Calculated properties

DD-RSH-CAM run on GaAl7N8 (Cm), interstitial Pd, an ordered alloy finished: d_min(Pd–N), q = +4 = 2.05 Å, d_min(Pd–N), q = +3 = 2.11 Å, d_min(Pd–N), q = +2 = 2.09 Å, d_min(Pd–N), q = +1 = 2.03 Å, d_min(Pd–N), q = 0 = 2.03 Å, d_min(Pd–N), q = -2 = 2.00 Å